r2SCAN+rVV10 predicts that AlMeCl2 adsorbed on Si(100)-(2×1), with one H on each dimer atom (non-dissociative adsorption, θ = 0.85 nm⁻²) has a deformation energy of the surface of 0.09 eV, a ΔE_def of the adsorbate of 0.14 eV, an adsorbate-surface interaction energy relative to the deformed fragments of -0.90 eV and a change in nonlocal dispersion energy on adsorption of -0.31 eV.